ZrTa2Ru (Immm) was studied in r2SCAN meta-GGA, where its states at Fermi level with spin-orbit coupling equals 0.49 per eV per atom and its cohesive energy with spin-orbit coupling equals 6.98 eV/atom. Within r2SCAN meta-GGA, Sr2MgAu2 (P4/mbm) is found to have a states at Fermi level with spin-orbit coupling of 0.57 per eV per atom. Within r2SCAN meta-GGA, Pd3Cu4Au4 (Immm) is found to have a states at Fermi level with spin-orbit coupling of 0.33 per eV per atom. Within r2SCAN meta-GGA, Y3AgAu2In3 (P-62m) is found to have a states at Fermi level with spin-orbit coupling of 0.33 per eV per atom.